| Crystal | Symmetry | System | experimental value | Method | Remark | Result |
|---|---|---|---|---|---|---|
| perovskite CrInO3 | - | (001)-oriented surface, film thickness 10.3 Å | - | DFT-r2SCAN | not the ground state | maximum site-projected spin moment 2.552 μB |
| HfVS2Se2 | Cm | sheet, 1 layer | - | HSE06+D3(BJ) | doubtful | workfunction 6.31 eV |
| Ni | No. 225 | (111)-oriented surface, film thickness 14.0 Å | Ni (Fm-3m): mean surface energy 2.28 J/m² | DFT-PBEsol | - | surface energy γ 2.26 J m⁻² |
| hexagonal Ni3N | - | - | - | optB88-vdW | - | density of states within about 0.2 eV of the Fermi energy 0.605 states/eV per atom |